ScAgTe₂ (R3m, No. 160), temperature: 300
functional: Boltzmann equation in PET-MAD, on a structure that the potential relaxed and DFT didn't
mean lattice thermal conductivity at 300 K by the Boltzmann equation in a learned potential: 1.74 W/(m K)
lattice thermal conductivity in its best direction at 300 K by the Boltzmann equation in a learned potential: 2.02 W/(m K)
lattice thermal conductivity in its worst direction at 300 K by the Boltzmann equation in a learned potential: 1.20 W/(m K)
ratio of the best direction's lattice thermal conductivity to the worst's at 300 K by the Boltzmann equation in a learned potential: 1.68
mean lattice thermal conductivity with one isotope of each element at 300 K by the Boltzmann equation in a learned potential: 1.75 W/(m K)
mean width of the phonons, as a share of their frequency, at 300 K by the Boltzmann equation in a learned potential: 4.98 %

MgS (F4̄3m, No. 216), temperature: 300, grain: 20
functional: Boltzmann equation in PET-MAD, on a structure that the potential relaxed and DFT didn't
mean lattice thermal conductivity at 300 K by the Boltzmann equation in a learned potential: 47.43 W/(m K)
lattice thermal conductivity in its best direction at 300 K by the Boltzmann equation in a learned potential: 47.43 W/(m K)
lattice thermal conductivity in its worst direction at 300 K by the Boltzmann equation in a learned potential: 47.43 W/(m K)
ratio of the best direction's lattice thermal conductivity to the worst's at 300 K by the Boltzmann equation in a learned potential: 1.00
mean lattice thermal conductivity with one isotope of each element at 300 K by the Boltzmann equation in a learned potential: 50.39 W/(m K)
mean width of the phonons, as a share of their frequency, at 300 K by the Boltzmann equation in a learned potential: 0.58 %

Cu₂GeO₄ (I4₁/amd, No. 141), temperature: 300
functional: Boltzmann equation in PET-MAD, on a structure that the potential relaxed and DFT didn't
mean lattice thermal conductivity at 300 K by the Boltzmann equation in a learned potential: 13.74 W/(m K)
lattice thermal conductivity in its best direction at 300 K by the Boltzmann equation in a learned potential: 18.42 W/(m K)
lattice thermal conductivity in its worst direction at 300 K by the Boltzmann equation in a learned potential: 4.38 W/(m K)
ratio of the best direction's lattice thermal conductivity to the worst's at 300 K by the Boltzmann equation in a learned potential: 4.20
mean lattice thermal conductivity with one isotope of each element at 300 K by the Boltzmann equation in a learned potential: 13.95 W/(m K)
mean width of the phonons, as a share of their frequency, at 300 K by the Boltzmann equation in a learned potential: 1.32 %

AlKSi₇As₂ (R3m, No. 160), temperature: 300
functional: Boltzmann equation in PET-MAD, on a structure that the potential relaxed and DFT didn't
mean lattice thermal conductivity at 300 K by the Boltzmann equation in a learned potential: 12.73 W/(m K)
lattice thermal conductivity in its best direction at 300 K by the Boltzmann equation in a learned potential: 18.26 W/(m K)
lattice thermal conductivity in its worst direction at 300 K by the Boltzmann equation in a learned potential: 1.68 W/(m K)
ratio of the best direction's lattice thermal conductivity to the worst's at 300 K by the Boltzmann equation in a learned potential: 10.87
mean lattice thermal conductivity with one isotope of each element at 300 K by the Boltzmann equation in a learned potential: 13.24 W/(m K)
mean width of the phonons, as a share of their frequency, at 300 K by the Boltzmann equation in a learned potential: 0.54 %

AlBeON (R3m, No. 160), temperature: 300, grain: 20
functional: Boltzmann equation in PET-MAD, on a structure that the potential relaxed and DFT didn't
mean lattice thermal conductivity at 300 K by the Boltzmann equation in a learned potential: 12.30 W/(m K)
lattice thermal conductivity in its best direction at 300 K by the Boltzmann equation in a learned potential: 16.72 W/(m K)
lattice thermal conductivity in its worst direction at 300 K by the Boltzmann equation in a learned potential: 10.09 W/(m K)
ratio of the best direction's lattice thermal conductivity to the worst's at 300 K by the Boltzmann equation in a learned potential: 1.66
mean lattice thermal conductivity with one isotope of each element at 300 K by the Boltzmann equation in a learned potential: 12.31 W/(m K)
mean width of the phonons, as a share of their frequency, at 300 K by the Boltzmann equation in a learned potential: 5.64 %

TiNb3O6 (R-3), temperature: 300, grain: 50
functional: Boltzmann equation in PET-MAD, on a structure that the potential relaxed and DFT didn't
mean lattice thermal conductivity at 300 K by the Boltzmann equation in a learned potential: 7.72 W/(m K)
lattice thermal conductivity in its best direction at 300 K by the Boltzmann equation in a learned potential: 8.84 W/(m K)
lattice thermal conductivity in its worst direction at 300 K by the Boltzmann equation in a learned potential: 7.16 W/(m K)
ratio of the best direction's lattice thermal conductivity to the worst's at 300 K by the Boltzmann equation in a learned potential: 1.23
mean lattice thermal conductivity with one isotope of each element at 300 K by the Boltzmann equation in a learned potential: 7.73 W/(m K)
mean width of the phonons, as a share of their frequency, at 300 K by the Boltzmann equation in a learned potential: 1.71 %

GdRu2Sb (Fm-3m), temperature: 300
functional: Boltzmann equation in PET-OMat, on a structure that the potential relaxed and DFT didn't
remark: without scattering by electrons or spins
mean lattice thermal conductivity at 300 K by the Boltzmann equation in a learned potential: 8.01 W/(m K)
lattice thermal conductivity in its best direction at 300 K by the Boltzmann equation in a learned potential: 8.01 W/(m K)
lattice thermal conductivity in its worst direction at 300 K by the Boltzmann equation in a learned potential: 8.01 W/(m K)
ratio of the best direction's lattice thermal conductivity to the worst's at 300 K by the Boltzmann equation in a learned potential: 1.00
mean lattice thermal conductivity with one isotope of each element at 300 K by the Boltzmann equation in a learned potential: 8.75 W/(m K)
lattice thermal conductivity along a at 300 K by the Boltzmann equation in a learned potential: 8.01 W/(m K)

Sn₂₁Au₂₁Pt₄Sc₂₅Sb₄ (R3m, No. 160), temperature: 300
functional: Boltzmann equation in PET-MAD, on a structure that the potential relaxed and DFT didn't
mean lattice thermal conductivity at 300 K by the Boltzmann equation in a learned potential: 7.93 W/(m K)
lattice thermal conductivity in its best direction at 300 K by the Boltzmann equation in a learned potential: 8.92 W/(m K)
lattice thermal conductivity in its worst direction at 300 K by the Boltzmann equation in a learned potential: 7.43 W/(m K)
ratio of the best direction's lattice thermal conductivity to the worst's at 300 K by the Boltzmann equation in a learned potential: 1.20
mean lattice thermal conductivity with one isotope of each element at 300 K by the Boltzmann equation in a learned potential: 7.95 W/(m K)
mean width of the phonons, as a share of their frequency, at 300 K by the Boltzmann equation in a learned potential: 0.71 %

Cu2SiTe3 (Cc), temperature: 300
functional: Boltzmann equation in PET-MAD, on a structure that the potential relaxed and DFT didn't
mean lattice thermal conductivity at 300 K by the Boltzmann equation in a learned potential: 6.62 W/(m K)
lattice thermal conductivity in its best direction at 300 K by the Boltzmann equation in a learned potential: 6.97 W/(m K)
lattice thermal conductivity in its worst direction at 300 K by the Boltzmann equation in a learned potential: 6.06 W/(m K)
ratio of the best direction's lattice thermal conductivity to the worst's at 300 K by the Boltzmann equation in a learned potential: 1.15
mean lattice thermal conductivity with one isotope of each element at 300 K by the Boltzmann equation in a learned potential: 6.74 W/(m K)
mean width of the phonons, as a share of their frequency, at 300 K by the Boltzmann equation in a learned potential: 1.27 %

Y₂O₂Te (I4/mmm, No. 139), temperature: 300
functional: Boltzmann equation in PET-MAD, on a structure that the potential relaxed and DFT didn't
mean lattice thermal conductivity at 300 K by the Boltzmann equation in a learned potential: 10.92 W/(m K)
lattice thermal conductivity in its best direction at 300 K by the Boltzmann equation in a learned potential: 13.84 W/(m K)
lattice thermal conductivity in its worst direction at 300 K by the Boltzmann equation in a learned potential: 5.06 W/(m K)
ratio of the best direction's lattice thermal conductivity to the worst's at 300 K by the Boltzmann equation in a learned potential: 2.74
mean lattice thermal conductivity with one isotope of each element at 300 K by the Boltzmann equation in a learned potential: 11.11 W/(m K)
mean width of the phonons, as a share of their frequency, at 300 K by the Boltzmann equation in a learned potential: 1.37 %

GaInAuAgTe₃Se (P1, No. 1), temperature: 300
functional: Boltzmann equation in PET-MAD, on a structure that the potential relaxed and DFT didn't
mean lattice thermal conductivity at 300 K by the Boltzmann equation in a learned potential: 0.42 W/(m K)
lattice thermal conductivity in its best direction at 300 K by the Boltzmann equation in a learned potential: 0.50 W/(m K)
lattice thermal conductivity in its worst direction at 300 K by the Boltzmann equation in a learned potential: 0.36 W/(m K)
ratio of the best direction's lattice thermal conductivity to the worst's at 300 K by the Boltzmann equation in a learned potential: 1.40
mean lattice thermal conductivity with one isotope of each element at 300 K by the Boltzmann equation in a learned potential: 0.43 W/(m K)
mean width of the phonons, as a share of their frequency, at 300 K by the Boltzmann equation in a learned potential: 5.50 %

WHfCu₆Te₈ (F4̄3m, No. 216), temperature: 300
functional: Boltzmann equation in PET-MAD, on a structure that the potential relaxed and DFT didn't
mean lattice thermal conductivity at 300 K by the Boltzmann equation in a learned potential: 4.04 W/(m K)
lattice thermal conductivity in its best direction at 300 K by the Boltzmann equation in a learned potential: 4.04 W/(m K)
lattice thermal conductivity in its worst direction at 300 K by the Boltzmann equation in a learned potential: 4.04 W/(m K)
ratio of the best direction's lattice thermal conductivity to the worst's at 300 K by the Boltzmann equation in a learned potential: 1.00
mean lattice thermal conductivity with one isotope of each element at 300 K by the Boltzmann equation in a learned potential: 4.08 W/(m K)
mean width of the phonons, as a share of their frequency, at 300 K by the Boltzmann equation in a learned potential: 1.46 %